crystal & symmetry & system & method & remark & result \\
\hline
Fe2CoNi & P4/mmm & - & GGA-PBE & - & density of states within about 0.2 eV of the Fermi level 1.219 states/eV per atom; spin polarisation near the Fermi level -75.48 %; largest spin moment on one atom 2.758 μB \\
strontiofluorite (strontium difluoride) & - & (110)-oriented surface, 10.2 Å slab & GGA-PBEsol & - & electron affinity 0.87 eV \\
Ni2AuSn & - & (110) film, about 9 Å thick & GGA-PBEsol & - & lattice constant a 4.315 Å; lattice constant b 6.102 Å; mean distance to the nearest neighbour 2.592 Å; height between the outermost atoms 6.981 Å \\
Pt$_3$TeSe$_5$ & Cm, monoclinic & neutral platinum-site vacancy (next to 6 Se), calculated in a cell of 27 atoms & PBE+D3(BJ) & doubtful: the cell, or its vacuum, may be too small for this result & mean outward shift of the defect site's first shell of neighbours 0.118 Å; largest shift of a host atom 0.363 Å \\
ZrMo3Te8 & Pm & Fe substituting for Mo (site 2 of 3), 1 in 6 & r²SCAN & - & density of states within about 0.4 eV of the Fermi level 0.568 states/eV per atom; spin polarisation near the Fermi level 1.27 %; net spin moment of the cell 1.627 μB; largest spin moment on one atom 2.669 μB \\
(010)-oriented SnGe$_2$Te$_3$ surface & Cm, monoclinic & 4.3 Å slab & GGA-PBE & - & mean distance to the nearest neighbour 2.833 Å; distance between the film's outermost nuclei 2.237 Å; shortest distance between two atoms 2.793 Å \\
ZrGeTe & P4/nmm, tetragonal & hafnium-for-zirconium substitution, x_Hf = 25% & HSE & - & calculated gap between filled and empty levels 0.097 eV \\
MgZn2O3 & Imm2 & (010) surface, 9.8 Å film & GGA-PBE & - & mean distance to the nearest neighbour 1.942 Å; distance between the film's outermost nuclei 8.068 Å; shortest distance between two atoms 1.870 Å \\